BiIn5S9 (space group Cm) by rev-vdW-DF2 => computed band gap 1.09 eV